Computed values

According to r²SCAN, V$_8$Cr$_2$Co (C2/m, No. 12) has a width of hyperbolic range of 0.00 eV and a mean interband ε2 from 800 to 2500 nm of 64.

According to r²SCAN, FeNi$_9$Ge$_2$ (P4/mmm, No. 123) has a width of hyperbolic range of 0.00 eV and a mean interband ε2 from 800 to 2500 nm of 67.

At the r²SCAN level, MgNb$_4$Pt$_5$ (P4/mmm, No. 123) shows a width of hyperbolic range of 0.00 eV and a mean interband ε2 from 800 to 2500 nm of 45.

According to r²SCAN, CaInGa$_6$ (Pmm2, No. 25) has a width of hyperbolic range of 0.00 eV and a mean interband ε2 from 800 to 2500 nm of 80.

At the r²SCAN level, Ba$_3$Cu$_4$Si$_4$ (C2/m, No. 12) shows a width of hyperbolic range of 0.00 eV and a mean interband ε2 from 800 to 2500 nm of 26.

At the r²SCAN level, Ca$_8$IrPd$_2$ (C2/m, No. 12) shows a width of hyperbolic range of 0.00 eV and a mean interband ε2 from 800 to 2500 nm of 30.

At the r²SCAN level, LaPdPt$_2$Si$_2$ (P$\bar{3}$m1, No. 164) shows a width of hyperbolic range of 0.57 eV and a mean interband ε2 from 800 to 2500 nm of 27.

According to r2SCAN+rVV10, AgInBi$_2$ (P4/mmm, No. 123) has a width of hyperbolic range of 0.00 eV and a mean interband ε2 from 800 to 2500 nm of 49.

According to r²SCAN, Nb$_3$W$_2$Mo$_2$ (P$\bar{1}$, No. 2) has a width of hyperbolic range of 0.00 eV and a mean interband ε2 from 800 to 2500 nm of 39.

At the r²SCAN level, Pd$_5$Ga$_2$Ge (Pbam, No. 55) shows a width of hyperbolic range of 0.00 eV and a mean interband ε2 from 800 to 2500 nm of 42.

According to r²SCAN, Ba2EuO4 (I4/mmm) has a width of hyperbolic range of 0.52 eV and a mean interband ε2 from 800 to 2500 nm of 1.2.

According to r²SCAN, SrAg$_2$Al$_2$ (I4/mmm, No. 139) has a width of hyperbolic range of 0.00 eV and a mean interband ε2 from 800 to 2500 nm of 30.